According to PET-MAD-S 1.6 (machine-learned potential), tetragonal Ag8Pb (I4/mmm) has a B0 of 76 GPa.